Calculated properties

When Er_{La} in rhombohedral perovskite lanthanum aluminium oxide (1 in 8) is calculated with TM, the total spin moment ms of the cell is 3 μB and the highest spin magnetic moment among all atomic sites is 2.880 μB. When N_{O} (site 1 of 4) in orthorhombic SrSnO3 (strontium tin oxide) (#20) (1 in 24) is calculated with DFT-r2SCAN, the total spin moment ms of the cell is 1 μB and the highest spin magnetic moment among all atomic sites is 0.688 μB. We ran LMBJ on Sb substituting for Si in Mg2SiO4 (Cmc21) (1 in 6) and found that its total spin moment ms of the cell is 1 μB and its highest spin magnetic moment among all atomic sites is 0.262 μB. When Ga_{Cd} in rhombohedral MgCdZn4S6 (#146) (1 in 4) is calculated with BLYP+D3(BJ) (remark: doubtful: the moment doesn't fit the electron count, so bands are partly filled on this k-mesh), the total spin moment ms of the cell is 0.750 μB and the highest spin magnetic moment among all atomic sites is 0.225 μB. We ran AM05 on Al_{Mo} in tetragonal strontium molybdate(VI) (1 in 4) and found that its total spin moment ms of the cell is 3 μB and its highest spin magnetic moment among all atomic sites is 0.552 μB. We ran DFT-PBEsol on Hg_{Al} in trigonal Ca3Al3Si2NbO14 (#150) (1 in 6) and found that its total spin moment ms of the cell is 1 μB and its highest spin magnetic moment among all atomic sites is 0.227 μB. When a neutral Cl interstitial in VH4O2Cl2 (C2/m) (45-atom cell) is calculated with PBEsol+U (remark: not the ground state), the total spin moment ms of the cell is 14 μB and the highest spin magnetic moment among all atomic sites is 2.699 μB. We ran DFT (LDA) on V_{Sc}[0] in rhombohedral Mg2ScTaO6 (#146) (40-atom cell) and found that its total spin moment ms of the cell is 2.999 μB and its highest spin magnetic moment among all atomic sites is 0.557 μB.